Computed values

We ran rev-vdW-DF2 on SiH₄* → SiH₃* + H* on the Si-terminated NiSi₂(111) surface (remark: not checked against measurements) and found that its reaction energy E_rxn, non-interacting separate adsorbates is -0.73 eV.

We ran DFT (r2SCAN) on 4H-SiC (P63mc) at a substitutional Al doping level of 3.8×10²⁰/cm³ (0.781% of Si lattice sites) (periodic array of neutral dopants, site beside 4 C (hexagonal), at the undoped r2SCAN lattice, site symmetry 3m, no spin-orbit coupling) (remark: the same calculation in HSE06 missed its lab check; another form is close in energy, and other methods may prefer it) and found that its optical (conductivity) effective mass of holes is 1.24 mₑ and its ħω_p is 0.649 eV.

When an O atom (bonded to 2 In, 1 Ga and 1 Zn; 3.77 Å from the defect) at an O vacancy (charge 0; the missing O was bonded to 1 In and 2 Ga; nearest metals Ga at 1.2 Å, In at 1.9 Å, Ga at 2.1 Å, Ga at 3.3 Å and Zn at 3.4 Å) in amorphous multicomponent oxide with In, Ga and Zn cations in a mole ratio of 2:1:2 is calculated with DFT (r2SCAN) (remark: such values missed their lab check; a learned potential made the glass; it may ionize in a larger cell), the nuclear quadrupole coupling constant C_Q of ¹⁷O is 3.54 MHz and the EFG asymmetry parameter η is 0.34.

When a Zn atom (neighbours O at 1.90, 1.93 and 1.99 Å; H at 1.72 Å; nearest metal Zn at 3.17 Å; 1.72 Å from the defect) at interstitial H (charge 0; as H on metal; nearest metals Zn at 1.7 Å, Zn at 1.8 Å, Ga at 2.9 Å, In at 3.0 Å and Zn at 3.1 Å) in amorphous In-Ga-Zn oxide (In:Ga:Zn = 5:1:6) is calculated with DFT (r2SCAN) (remark: a learned potential made the glass; the structure isn't a minimum in HSE06; the isotropic part lacks core polarization; this form is never the stable one in HSE06), the ⁶⁷Zn isotropic hf coupling is -33.6 MHz, the zinc-67 principal hyperfine parameter A of smallest magnitude is -19.2 MHz, the principal ⁶⁷Zn hyperfine coupling constant of intermediate magnitude is -35.0 MHz and the principal ⁶⁷Zn HFCC (largest in magnitude) is -46.6 MHz.

We ran vdW-DF2 on H₂O₂ on clean W(110) (coverage 0.88 per nm², reacted: split into 2 × OH (on W), 1 O-O bond opened) (remark: the same calculation in r2SCAN+rVV10 missed its lab check; other products may be lower) and found that its reactive chemisorption energy, gas-phase reference (negative = exothermic) is -5.72 eV.

When scandium replacing silicon in low quartz (silica) (charge 0, spin 1/2, about C1 symmetry, nucleus: O with 1 Si at 1.59 Å and 1 Sc at 1.91 Å, 2.94 Å from the atom with the most spin) is calculated with hybrid DFT (HSE06) (remark: HSE06, which gave the structure, may spread the hole too far; the sign means little, as η is near 1), the ¹⁷O nuclear quadrupole coupling e²Qq/h is 2.25 MHz and the EFG asymmetry parameter η is 1.

When tetrakis(dimethylamido)molybdenum adsorbed on bare Cu(111) (0.88 nm² cell, gas at 10 Pa) is calculated with transition-state theory on rev-vdW-DF2//r²SCAN+rVV10 (remark: this method missed its lab check on desorption; crowded by its periodic images), the log10 of the equilibrium fractional coverage by the intact molecule at 250 °C, ignoring reactions is -6.7.

When the product complex of the gas-phase protolysis RhCp(CO)2 + N2H4 → Rh(NH2NH)(CO)2 + CpH (singlet) is calculated with PBE0-D3(BJ)//ωB97X-D3(BJ) (remark: not checked against measurements), the enthalpy change from the free reactants at 298 K is 59.1 kJ/mol.

We ran r²SCAN+rVV10 on wurtzite-structure GaN with 8.33% of its cation sites occupied by La ((0001) film at +1% biaxial strain, one quasi-random Ga44La4N48 cell, lowest unconstrained path found for polarization reversal in 48 formula units) and found that its volume per cation site at the transition state is 24.66 Å^3, its (c/a)_TS is 1.613 and its calculated band gap E_g (at the transition state) is 1.75 eV.

We ran r²SCAN+rVV10 on an O atom (in C9H21O3Ti; bonded to C and Ti; one of 3 alike) of the adsorbed product of the step N-H* + Ti(OiPr)4 → N-Ti(OiPr)3* + iPrOH on NH₂- and NH-covered beta-phase Si₃N₄(0001) (6.0 and 6.0 per nm², respectively) (coverage 0.67 per nm²) (remark: the product may have lower forms) and found that its r(O-C) is 1.41 Å, its r(O-Ti) is 1.80 Å and its height h above the top non-H atom of the adsorbate-free slab is 2.9 Å.

When a near-interfacial (V_O + 2 H) defect in the a-Al₂O₃/bixbyite In₂O₃(001) heterostructure (0.1 Å into the amorphous Al2O3 from interface 1) is calculated with TASK (remark: one site in one model; one charge is only metastable; the passivant doesn't stay bonded at the defect; the defect moves or rebonds away from this site; includes a wider rearrangement of the stack; an unsure charge correction; the same calculation in HSE06 missed its lab check), the +4/+3 transition level above the VBM of bixbyite In₂O₃ is 2.70 eV.

When gaseous SiHMe2Cl (name: chlorodimethylsilane) is calculated with CCSD(T)//ωB97X-D3(BJ) (remark: not checked against measurements), the ionization energy without geometry relaxation is 10.97 eV and the adiabatic ionisation potential (AIP) is 10.17 eV.